{"compound": "Ge5Si", "space_group": "P31m", "system": "phosphorus incorporated on the silicon sublattice (P_Si), substitution level 1/6", "method": "HSE06", "calculated largest Eg near the Fermi energy [eV]": 0.378, "calculated energy separation between the highest filled and lowest empty states [eV]": 0.000}
{"compound": "TaW3S8", "space_group": "Imm2", "system": "P substituting for S (site 4 of 4), 1 in 16", "method": "r2SCAN+D3(BJ)-ATM", "density of electronic states g(E) within roughly 0.4 eV on either side of the Fermi level [states/eV per atom]": 0.248}